(-201)-cut slab of θ-Al$_{2}$O$_{3}$ (C2/m) with 6 cationic layers and vacuum on both sides, indexed with a = 11.8 Å, b = 2.9 Å, c = 5.6 Å, (2×1) slab, each surface with 4 adsorbed H$_{2}$O per 41 Å² / one-shot HSE06 on r²SCAN+rVV10 orbitals and geometries (remark: not checked against measurements) / energy with respect to the bulk α phase (corundum, R-3c) and gas-phase H$_{2}$O at 0 K -110.6 meV per cation / energy of the parent crystal relative to bulk α (corundum, R-3c) 45.1 meV per cation